crystal	symmetry	system	method	distance from Fe to its farthest first-shell neighbor [Å]	strain component in the direction normal to (001) [%]
FeNiSSe	Pmm2	+2% biaxial strain in the (001) plane	rev-vdW-DF2	2.655	-1.980